DFT results

Compound	Space group	Case	Method	Remark	Result
cotunnite hafnium oxide	Pnma, #62	copper-for-hafnium substitution, doped with 12.5% copper	TASK	-	net spin moment of the cell 1.002 μB; largest spin moment on one atom 0.395 μB
HfS$_{3}$SeSn	Imm2, #44	(110) slab, film 15.6 angstroms in thickness	r²SCAN	-	surface energy 0.40 J/m²
lanthanum(III) selenide	P2$_{1}$/m, #11	(001) slab, film 8.4 angstroms in thickness	HSE06	-	surface energy 0.86 J/m²
Nb6PtGa	I4/mmm	(100) surface, 11.9 Å film	HSE12s	doubtful: it includes the strain energy of another functional's geometry	surface energy 2.23 J/m²
N$_{6}$ScY$_{5}$	C2/m, #12	(010) slab, film 5.1 angstroms in thickness	r2SCAN+rVV10	-	work function 2.79 eV
S$_{2}$Se$_{2}$Te$_{2}$W$_{3}$	Imm2, #44	-	vdW-DF-cx	doubtful: it includes the strain energy of another functional's geometry	energy of mixing from W3S2Se4 and W3S2Te4 in the P-6m2 structure -1.899 meV/atom
Rb4MnBr6	R-3c	-	r2SCAN+rVV10	-	largest spin moment on one atom 4.640 μB
Al$_{3}$Cu$_{2}$	P-3m1, #164	niobium-for-copper substitution, 1 in every 18 substituted	r²SCAN	-	lattice constant a 4.143 Å; lattice constant c 5.023 Å; mean distance from the doped site to its 11 nearest neighbours 2.658 Å; change in volume per atom 2.646 %
CdMgS$_{3}$Zn	P6$_{3}$mc, #186	(10-10) slab, film 3.4 angstroms in thickness	HSE06	-	surface energy 0.53 J/m²
La2In3Al	Fmmm	Zr substituting for La (14-fold site), 1 in 12	BEEF-vdW	-	density of states within about 0.4 eV of the Fermi level 0.588 states/eV per atom
monoclinic Zr6MoAg intermetallic	C2/m, #12	point defect Re_Mo, 1-in-4 replacement	r2SCAN+SOC	-	density of states within about 0.4 eV of the Fermi level 1.000 states/eV per atom
Al$_{6}$AuPd$_{5}$	P2/m, #10	(001) slab, film 6.5 angstroms in thickness	PBEsol	-	density of states within about 0.2 eV of the Fermi level 0.444 states/eV per atom